First-principles data

crystal; case; method; remark; result
amorphous SiO₂ with Si-bound CH₃ groups at an areal density of 4.1 nm⁻²; reaction MoCl5 → MoCl4(CH3)* + Cl* (in which the surface's Si-C bond parts, with what it took from the surface in brackets), surface cell area 1.45 nm²; HSE06-D3(BJ)//r2SCAN+rVV10 with a CCSD(T) cluster correction; "r2SCAN+rVV10 missed its lab check on barriers; may include the release of crowding strain; one patch of a glass that a learned potential made; the slab may have a lower form"; transition-state energy relative to the separated reactants 1.45 eV
clean ruthenium (0001) surface; "reaction Ru(EtCp)2 → C14H17Ru* + H* (by C-H scission; Ru(EtCp)2 = bis(ethylcyclopentadienyl)ruthenium) at a full inhibitor layer of 1,3-dimethylimidazol-2-ylidene (bound by IMe → C5H7N2* + ½ H2; 3.8 per nm²), surface cell area 1.57 nm²"; optB88-vdW//r2SCAN+rVV10; "not checked against measurements; a higher saddle may lie on the way"; "transition-state energy relative to the separated reactants 2.35 eV; activation energy from the adsorbed state 3.18 eV; ΔETS = ETS(with inhibitor) − ETS(without inhibitor), best site on each surface 4.03 eV"